First-principles data

1. InAlNSb [#156]: MACE-MPA-0 (machine-learned potential) volume per atom 22.3 Å³ per atom
2. LiBeIrCu [#216]: DFT-PBEsol lowest ω_opt(Γ) (< 0 if imaginary) 180.1 cm⁻¹
3. hexagonal CdS, Mg-on-Cd substitution (Mg_Cd), substituted fraction x = 1/18: DFT-r2SCAN unit-cell parameter a 4.156 angstrom, cell length c 6.751 angstrom, average bond length at the dopant site (4 nearest neighbors) 2.461 angstrom, change in average atomic volume -0.611 %
4. brookite TiO2(010) [#61], 4.6 Å slab: Buckingham (force field) specific surface energy 2.11 J/m²; vs experiment: TiO2 (brookite, Pbca): mean surface energy = 1 J/m² (calorimetry)
5. Ga2Al2As3P [#42]: HSE06+D4 calculated energy band gap 2.00 eV
6. GaH3 [#227]: DFT-PBE mass per unit volume 2.392 g/cm3
7. CdHgZnS3 [#156], In-on-Zn substitution (In_Zn), ε_biaxial = +2%, strain plane (0001) in the ordered-cell basis, doping level 1/4: PET-OMat-S (machine-learned potential) substitution energy E_sub 0.45 eV
8. Ca2Si3B [R32]: PET-MAD-S 1.6 (machine-learned potential) enthalpy of formation -0.34 eV per atom